DFT results

| formula | case | functional | remark | result |
|---|---|---|---|---|
| amorphous InGaZnO4 quenched at 3 K/ps | O atom (bonded to 2 Ga and 1 Zn; 3.00 Å from the defect) at an O vacancy (charge +2; the missing O was bonded to 1 In and 2 Ga; nearest metals Ga at 2.4 Å, Zn at 2.7 Å, Ga at 2.7 Å, In at 2.8 Å and Zn at 2.8 Å) | r2SCAN | not checked against measurements; a learned potential made the glass; without the cell's charged background, about 0.2 eV higher per unit of positive charge; with the core hole its sign may differ | initial-state O 1s binding-energy shift (relative to its element's mean in the defect-free film) 0.74 eV; initial-state O 1s binding-energy shift (relative to the same atom without the defect) 0.35 eV |
| amorphous InGaO_x (In/Ga = 1/2) | O atom (of a hydroxyl; neighbours Ga at 1.87 Å (which has 4 O), In at 2.17 Å (6 O); H at 1.016 Å; 1.02 Å from the defect) at interstitial H (charge +1; as a hydroxyl; nearest metals Ga at 2.3 Å, In at 2.5 Å, Ga at 2.7 Å, Ga at 2.8 Å and In at 3.1 Å) | r2SCAN | not checked against measurements; a learned potential made the glass; without the cell's charged background, about 0.2 eV higher per unit of positive charge; with the core hole its sign may differ | initial-state O 1s binding-energy shift (relative to its element's mean in the defect-free film) 0.67 eV; initial-state O 1s binding-energy shift (relative to the same atom without the defect) 1.06 eV |
| amorphous In-Ga-Zn oxide (In:Ga:Zn = 4:1:1) | O atom (of a hydroxyl; neighbours Zn at 2.08 Å (which has 4 O), In at 2.17 Å (5 O), In at 2.31 Å (5 O); H at 1.009 Å; 1.01 Å from the defect) at interstitial H (charge +1; as a hydroxyl; nearest metals Zn at 2.4 Å, In at 2.5 Å, In at 2.6 Å, In at 2.7 Å and In at 2.7 Å) | r2SCAN | not checked against measurements; a learned potential made the glass; without the cell's charged background, about 0.2 eV higher per unit of positive charge; with the core hole its sign may differ | initial-state O 1s binding-energy shift (relative to its element's mean in the defect-free film) 0.69 eV; initial-state O 1s binding-energy shift (relative to the same atom without the defect) 0.55 eV |
| Ga2O3 in the amorphous phase | O atom (bonded to 4 Ga; 3.92 Å from the defect) at an O vacancy holding one H (charge +1; as H on metal; the missing O was bonded to 4 Ga; nearest metals Ga at 1.8 Å, Ga at 2.1 Å, Ga at 2.2 Å, Ga at 2.3 Å and Ga at 3.4 Å) | r2SCAN | not checked against measurements; a learned potential made the glass; without the cell's charged background, about 0.2 eV higher per unit of positive charge; with the core hole its sign may differ | initial-state O 1s binding-energy shift (relative to its element's mean in the defect-free film) 0.69 eV; initial-state O 1s binding-energy shift (relative to the same atom without the defect) 0.15 eV |
| amorphous InGaO_x (In/Ga = 1/1) | O atom (bonded to 2 In and 2 Ga; 3.17 Å from the defect) at an O vacancy holding one H (charge -1; as H on metal; the missing O was bonded to 3 In and 1 Ga; nearest metals Ga at 1.7 Å, In at 1.8 Å, In at 2.5 Å, Ga at 3.6 Å and Ga at 3.7 Å) | r2SCAN | not checked against measurements; a learned potential made the glass; metals trap two of the electrons, and in HSE06 such forms are almost never as stable as charge +1; without the cell's charged background, about 0.2 eV higher per unit of positive charge; with the core hole its sign may differ | initial-state O 1s binding-energy shift (relative to its element's mean in the defect-free film) 0.14 eV; initial-state O 1s binding-energy shift (relative to the same atom without the defect) 0.32 eV |
| amorphous In-Ga-Zn-O (In:Ga:Zn = 5:1:3) | O atom (bonded to 2 In and 1 Zn; to 1 In and 2 Zn without the defect; 2.71 Å from the defect) at an O vacancy holding two H (charge 0; as two H on metals; the missing O was bonded to 3 In and 1 Zn; nearest metals In at 2.0 Å, In at 2.5 Å, Zn at 2.5 Å, In at 2.7 Å and In at 2.8 Å) | r2SCAN | not checked against measurements; a learned potential made the glass; includes a lasting rearrangement of the glass; with the core hole its sign may differ | initial-state O 1s binding-energy shift (relative to its element's mean in the defect-free film) -0.20 eV; initial-state O 1s binding-energy shift (relative to the same atom without the defect) 0.14 eV |
| amorphous In-Ga-Zn-O (In:Ga:Zn = 4:2:3) | O atom (bonded to 3 In and 1 Ga; 3.89 Å from the defect) at interstitial H (charge -1; as H on metal; nearest metals In at 1.8 Å, In at 2.1 Å, Zn at 2.5 Å, Ga at 2.5 Å and Zn at 3.2 Å) | r2SCAN | not checked against measurements; a learned potential made the glass; usually not the lowest form at this charge; without the cell's charged background, about 0.2 eV higher per unit of positive charge; with the core hole its sign may differ | initial-state O 1s binding-energy shift (relative to its element's mean in the defect-free film) 0.30 eV; initial-state O 1s binding-energy shift (relative to the same atom without the defect) 0.03 eV |
| amorphous In-Ga-Zn oxide (In:Ga:Zn = 10:1:1) | O atom (bonded to 3 In and 1 Ga; 3.17 Å from the defect) at an O vacancy (charge 0; the missing O was bonded to 4 In; nearest metals In at 1.7 Å, In at 2.3 Å, In at 2.6 Å, In at 2.7 Å and Ga at 3.4 Å) | r2SCAN | not checked against measurements; a learned potential made the glass; it may ionize in a larger cell; with the core hole its sign may differ | initial-state O 1s binding-energy shift (relative to its element's mean in the defect-free film) 0.81 eV; initial-state O 1s binding-energy shift (relative to the same atom without the defect) 0.12 eV |
| amorphous InZnO_x (In/Zn = 1/1) | O atom (bonded to 3 In and 1 Zn; 3.54 Å from the defect) at interstitial H (charge +1; as a hydroxyl; nearest metals Zn at 2.4 Å, Zn at 2.6 Å, In at 2.6 Å, In at 2.8 Å and In at 3.0 Å) | r2SCAN | not checked against measurements; a learned potential made the glass; without the cell's charged background, about 0.2 eV higher per unit of positive charge; with the core hole its sign may differ | initial-state O 1s binding-energy shift (relative to its element's mean in the defect-free film) -0.36 eV; initial-state O 1s binding-energy shift (relative to the same atom without the defect) 0.09 eV |
| amorphous In-Ga-Zn-O (In:Ga:Zn = 2:1:1) | O atom (bonded to 1 In, 2 Ga and 1 Zn; 3.51 Å from the defect) at interstitial H (charge +1; as a hydroxyl; nearest metals In at 2.6 Å, In at 2.7 Å, In at 2.7 Å, Zn at 2.8 Å and Ga at 3.2 Å) | r2SCAN | not checked against measurements; a learned potential made the glass; without the cell's charged background, about 0.2 eV higher per unit of positive charge; with the core hole its sign may differ | initial-state O 1s binding-energy shift (relative to its element's mean in the defect-free film) 0.52 eV; initial-state O 1s binding-energy shift (relative to the same atom without the defect) 0.12 eV |
| amorphous In-Ga-Zn-O (In:Ga:Zn = 2:2:1) | O atom (bonded to 3 In; 3.07 Å from the defect) at interstitial H (charge +1; as a hydroxyl; nearest metals Ga at 2.4 Å, In at 2.6 Å, In at 2.7 Å, In at 3.0 Å and Ga at 3.3 Å) | r2SCAN | not checked against measurements; a learned potential made the glass; includes a lasting rearrangement of the glass; without the cell's charged background, about 0.2 eV higher per unit of positive charge; with the core hole its sign may differ | initial-state O 1s binding-energy shift (relative to its element's mean in the defect-free film) -0.02 eV; initial-state O 1s binding-energy shift (relative to the same atom without the defect) 0.03 eV |
| In2O3 in the amorphous phase | O atom (neighbours In at 2.07 Å (which has 4 O), In at 2.13 Å (5 O), In at 2.16 Å (5 O); 2.73 Å from the defect) at an O vacancy holding two H (charge 0; as two H on metals; the missing O was bonded to 4 In; nearest metals In at 2.0 Å, In at 2.1 Å, In at 2.9 Å, In at 3.2 Å and In at 3.6 Å) | r2SCAN | not checked against measurements; a learned potential made the glass; the structure isn't a minimum in HSE06; with the core hole its sign may differ | initial-state O 1s binding-energy shift (relative to its element's mean in the defect-free film) -0.32 eV; initial-state O 1s binding-energy shift (relative to the same atom without the defect) -0.77 eV |
| amorphous In-Ga-Zn oxide (In:Ga:Zn = 3:1:1) | O vacancy (charge +2) | r2SCAN | not checked against measurements; a learned potential made the glass; without the cell's charged background, about 0.2 eV higher per unit of positive charge; with the core hole its sign may differ; some sites aren't minima in HSE06; some sites include a lasting rearrangement of the glass | initial-state O 1s binding-energy shift (averaged over the O within 4 Å of the defect, relative to the same atoms without it, mean over 16 sites) 0.21 eV; initial-state O 1s binding-energy shift (averaged over the O within 4 Å of the defect, relative to the same atoms without it, lowest of 16 sites) -0.02 eV; initial-state O 1s binding-energy shift (averaged over the O within 4 Å of the defect, relative to the same atoms without it, highest of 16 sites) 0.42 eV |
| amorphous In-Ga-Zn-O (In:Ga:Zn = 1:2:1) | O atom (neighbours In at 2.07 Å (which has 6 O), In at 2.09 Å (6 O), In at 2.12 Å (5 O)), pristine structure from quench run 1 | r2SCAN | not checked against measurements; a learned potential made the glass | initial-state O 1s binding-energy shift (relative to its element's mean in the defect-free film) -0.64 eV |
| amorphous In-Ga-Zn oxide (In:Ga:Zn = 1:3:6) | O atom (bonded to 1 In, 1 Ga and 1 Zn; 3.53 Å from the defect) at an O vacancy holding one H (charge +1; as H on metal; the missing O was bonded to 1 In, 1 Ga and 1 Zn; nearest metals Ga at 2.0 Å, Zn at 2.3 Å, In at 2.7 Å, Zn at 3.3 Å and Zn at 3.5 Å) | r2SCAN | not checked against measurements; a learned potential made the glass; includes a lasting rearrangement of the glass; without the cell's charged background, about 0.2 eV higher per unit of positive charge; with the core hole its sign may differ | initial-state O 1s binding-energy shift (relative to its element's mean in the defect-free film) -0.30 eV; initial-state O 1s binding-energy shift (relative to the same atom without the defect) -0.05 eV |
| amorphous In-Ga-Zn-O (In:Ga:Zn = 1:1:2) | O atom (neighbours Zn at 1.93 Å (which has 4 O), In at 2.08 Å (5 O), In at 2.17 Å (6 O); 3.85 Å from the defect) at an O vacancy holding two H (charge 0; as two H on metals; the missing O was bonded to 3 In and 1 Zn; nearest metals In at 2.1 Å, Zn at 2.3 Å, In at 2.5 Å, In at 2.6 Å and Zn at 3.4 Å) | r2SCAN | not checked against measurements; a learned potential made the glass; includes a lasting rearrangement of the glass; with the core hole its sign may differ | initial-state O 1s binding-energy shift (relative to its element's mean in the defect-free film) -0.59 eV; initial-state O 1s binding-energy shift (relative to the same atom without the defect) -0.57 eV |